First-principles data

Within DFT-r2SCAN, Zn₄Ga₇Al in P-3m1, No. 164 (remark: metallic, and in good metals electrons carry most of the heat) is found to have a B/G of 2.88, a longitudinal elastic wave velocity (vl) of 3.95 km s⁻¹, a transverse speed of sound of 1.92 km s⁻¹, a vm of 2.16 km s⁻¹, a Debye temperature (ΘD) of 251 K and a κ_min of 0.66 W/(m·K).